Computed values

With PBEsol, we obtain for Cs2NaAlCl6 (Fm-3m) (under biaxial strain of -3% in the (001) plane) (remark: doubtful) a hole effective mass (harmonic mean over directions) of 1.424 mₑ.